Calculations on MgSc2O4 [Fd-3m, no. 227] with HSE06, on the structure from r2SCAN yield an ε_∞ (HSE06) of 3.49.

Calculations on Ba3TaP3O [Pnma, no. 62] with derived from AMSET without the carriers' screening of phonons (r2SCAN's bands fitted to HSE06's, with spin-orbit coupling), and from the phonons' Boltzmann equation (r2SCAN+rVV10) yield a dimensionless figure of merit at 600 K, optimized over hole concentration, with the phonon thermal conductivity scaled from 300 K of 0.096.

Calculations on MgCdTeSe [R3m] with DFT-HSE06 yield a calculated direct gap E_g^dir of 1.83 eV and a calculated band gap with SOC of 1.53 eV.

Calculations on Sc2SeS2 [Fddd, no. 70] with DFT-HSE06 yield a calculated band gap E_g of 1.53 eV.

Calculations on Ti5Si4(210) surface [P4_12_12, no. 92] with DFT-r2SCAN yield a surface energy per unit area of 2.13 J m-2.

Calculations on Ba2Nb2O7 [P-1, no. 2] (gap: G0W0, wavelength: 800, thickness: 500) with G0W0@r2SCAN yield a calculated G0W0 band gap to which the spectrum is shifted of 6.93 eV.

Calculations on AuScS2 [R-3m] with DFT-r2SCAN yield a κ_L along a at 300 K (BTE, r2SCAN) of 6.86 W m⁻¹ K⁻¹, a b-axis lattice thermal conductivity at 300 K from the Boltzmann transport equation with r2SCAN of 6.86 W m⁻¹ K⁻¹, a lattice thermal conductivity κ_L in the c direction at 300 K from the phonon BTE with the r2SCAN functional of 9.49 W m⁻¹ K⁻¹, a phonon MFP at 50% of cumulative κ_L at 300 K from the Boltzmann transport equation with r2SCAN of 29.2 nm, a lattice contribution to the thermal conductivity at 300 K (directional average, single isotope per element, r2SCAN + BTE) of 7.76 W m⁻¹ K⁻¹ and a four-phonon scattering fraction for heat-carrying modes at 300 K from the Boltzmann transport equation with r2SCAN of 12.1 %.

With DFT-r2SCAN, we obtain for KHf3Te6 [C2/m, no. 12] a B_0 of 19 GPa.

With Boltzmann equation in r2SCAN, we obtain for In2F3 [C2/m, no. 12] a mean phonon Γ/ω at 300 K (r2SCAN BTE) of 11.03 %.

Calculations on Y3Pd2Zn9 [Immm, no. 71] with r2SCAN, at 300 K with vibrations yield an equilibrium volume at 300 K (r2SCAN + phonons) of 17.70 Å³ per atom.

With PBEsol, of the electrons alone, at long wavelengths, we obtain for BaGe7N10 [Pc] a refractive index n of 2.263 and a birefringence Δn of 0.051.

Calculations on SrLa2Mn6Ge6 [I4/mmm] with r2SCAN+DMFT at 600 K with a fixed double counting, paramagnetic, from the conductivity under 0.5 eV yield a DMFT plasma frequency from the optical conductivity below 0.5 eV of 2.77 eV.

Calculations on LuScN2(10-14) surface [R-3m, no. 166] with DFT-r2SCAN yield a surface energy per unit area of 1.32 J m-2.

With DFT-r2SCAN, we obtain for Sr3Ni6Si2P4 [Immm] an electrical resistivity due to phonon scattering at 300 K in the direction of highest conductivity (r²SCAN plus any spin-orbit coupling correction) of 29.43 μΩ·cm.

With DFT-r2SCAN, we obtain for Fe7Ni3 [P4/mmm, no. 123] a cell volume per atom of 11.5 Å³ per atom.

With r2SCAN+rVV10, we obtain for KAg3Te2 [C2/m, no. 12] a ΔE_f of -0.44 eV per atom.

With DFT-r2SCAN, we obtain for bcc tantalum metal a B_0 of 203 GPa. As measured, it has a bulk modulus of 196 GPa (298 K).

Calculations on Sc3Ir2 [I4/mmm, no. 139] with r2SCAN, with independent particles yield a thin-film extinction coefficient (k) at λ = 193 nm of 2.36 and an index of refraction of the film at 193 nm of 1.23.

With r2SCAN+U+rVV10, we obtain for LiCo8O16 [P-1, no. 2] a mass density of 4.92 g cm⁻³ and an E_hull (compound itself excluded from the hull) of 163 meV/atom.

Calculations on CaCoF6 [R-3, no. 148] with r2SCAN+U (remark: the magnetic order is undecided) yield a maximum on-site magnetic moment of 0.89 μB, a volume magnetization μ_0M of 0.11 T and an energy of the lowest non-ferromagnetic order relative to the ferromagnetic state of 0.0 meV per magnetic atom.

Calculations on CsTlCaO3 [Cmcm, no. 63] with DFT-r2SCAN yield a ΔE_f of -1.72 eV per atom.

Calculations on CrSb2S4Br [C2/m, no. 12] (temperature: 300) with Boltzmann equation in PET-OMat, on a structure that the potential relaxed and DFT didn't (remark: without scattering by spins) yield a κ_L along b at 300 K (BTE, MLIP) of 2.95 W m⁻¹ K⁻¹ and a lattice contribution to the c-axis thermal conductivity at 300 K from Boltzmann transport theory with a machine learning potential (MLP) of 0.49 W m⁻¹ K⁻¹.

With r2SCAN+rVV10, we obtain for KSn4S8 [C2/m] a net spin moment of 0.00 μB per atom.

With DFT-r2SCAN, we obtain for the (11-22) surface of MoCo3 [P-6m2] a work function Φ of 4.17 eV.